First-principles data

| Crystal | Space group | Case | Method | Remark | Result |
|---|---|---|---|---|---|
| rhombohedral InHgPSe | R3m, No. 160 | - | rev-vdW-DF2 | - | theoretical gap between the highest occupied and lowest unoccupied levels 0.000 eV |
| tetragonal CuSrAs | I4_1md, No. 109 | neutral copper vacancy, 54-atom host supercell | vdW-DF2 | - | theoretical gap between the highest occupied and lowest unoccupied levels 0.000 eV |
| In4GaAlP6 | P3m1 | neutral P vacancy (site 2 of 6), 48-atom cell | r²SCAN | doubtful: the moment doesn't fit the electron count, so bands are partly filled on this k-mesh | theoretical gap between the highest occupied and lowest unoccupied levels 0.000 eV |
| monoclinic AuMgRbTe2 | C2/m, No. 12 | neutral magnesium vacancy, 30-atom host supercell | DD-RSH-CAM | - | theoretical gap between the highest occupied and lowest unoccupied levels 2.027 eV |
| hexagonal Mo3Zn2O8 | P6_3mc, No. 186 | substitutional arsenic impurity at the oxygen site (next to 2 Mo and 1 Zn), 1/16 substitution | r²SCAN | - | theoretical gap between the highest occupied and lowest unoccupied levels 0.000 eV |
| Mg2Hg4Se3Te3 | P1 | Al substituting for Hg (site 3 of 4), 1 in 12 | LDA | - | theoretical gap between the highest occupied and lowest unoccupied levels 0.000 eV |
| monoclinic NiMgF5 | C2/c, No. 15 | - | CAM-B3LYP | not the ground state | theoretical gap between the highest occupied and lowest unoccupied levels 6.175 eV; largest on-site spin moment 0.875 μ_B |
| monoclinic Sn3Pb3SeTe5 | P2/m, No. 10 | substitutional indium impurity at the lead site (next to 6 Te), 1/6 substitution | r²SCAN | - | theoretical gap between the highest occupied and lowest unoccupied levels 0.000 eV |
| In4Ga4P3As5 | P3m1 | neutral Ga interstitial, 48-atom cell | r2SCAN+D3(BJ)-ATM | - | theoretical gap between the highest occupied and lowest unoccupied levels 0.000 eV |
| hexagonal HgRb6S4 | P6_3mc, No. 186 | substitutional nitrogen impurity at the sulfur site (8-fold site), 1/16 substitution | LDA | - | theoretical gap between the highest occupied and lowest unoccupied levels 0.000 eV |
| monoclinic AlMnB | C2/m, No. 12 | neutral hydrogen in an interstitial position, 36-atom host supercell | SOGGA | - | theoretical gap between the highest occupied and lowest unoccupied levels 0.000 eV |
| tetragonal In4P2AsSb | P-4m2, No. 115 | neutral phosphorus antisite on the antimony site, 32-atom host supercell | PBEsol | - | theoretical gap between the highest occupied and lowest unoccupied levels 0.000 eV |
| triclinic Al4In2PSb5 | P1, No. 1 | neutral aluminum vacancy (site 4 of 4), 24-atom host supercell | HSE06 | - | theoretical gap between the highest occupied and lowest unoccupied levels 0.000 eV |
| tetragonal Al5In2Sb7 | I-4m2, No. 119 | neutral copper in an interstitial position, 28-atom host supercell | HSE06 | - | theoretical gap between the highest occupied and lowest unoccupied levels 0.000 eV |
| orthorhombic SnCdK2 | Cmcm, No. 63 | substitutional antimony impurity at the cadmium site, 1/8 substitution | HSE06 | - | theoretical gap between the highest occupied and lowest unoccupied levels 0.000 eV |
| trigonal Zn2CdS2Te | P3m1, No. 156 | neutral lithium in an interstitial position, 24-atom host supercell | LDA | - | theoretical gap between the highest occupied and lowest unoccupied levels 0.000 eV |